Calculated properties

Task: estimate the HSE06 on r2SCAN geometries result for an In atom (bonded to 6 O; 3.92 Å from the defect) (the higher in coupling of 2 such) at an O vacancy holding one H (charge +1; as H on metal; the missing O was bonded to 2 In and 1 Ga; nearest metals Ga at 1.8 Å, In at 2.0 Å, In at 2.4 Å, Zn at 3.2 Å and Zn at 3.3 Å) in amorphous InGaZnO4 (cooled at 3 K/ps) (remark: such values missed their lab check, which had only other elements; a learned potential made the glass).
Answer: ¹¹⁵In quadrupolar coupling constant C_Q 241 MHz